Simulation summary

crystal	case	theory	remark	segregation energy from the eighth atomic layer to the top atomic layer (negative if favourable) [eV]	segregation energy from the eighth atomic layer to the second atomic layer (a fourfold site next to two anions) (negative if favourable) [eV]	segregation energy from the eighth atomic layer to the second atomic layer (a threefold site next to one anion) (negative if favourable) [eV]	segregation energy from the eighth atomic layer to the fourth atomic layer (negative if favourable) [eV]	segregation energy from the eighth atomic layer to the sixth atomic layer (negative if favourable) [eV]
clean AlAs(001)-c(4×4)β	neutral Sb atom on As's site, 1.28 nm² cell	RPBE//r2SCAN+rVV10	r2SCAN+rVV10 missed its lab check	-1.03	-0.50	-0.57	-0.18	0.02